CoAgCu4 [Pm]; DFT (PBEsol); mean distance between the cobalt site and the 12 closest atoms 2.559 Å
AgCoPdSn [Pm]; DFT (PBEsol); mean distance between the cobalt site and the 12 closest atoms 2.770 Å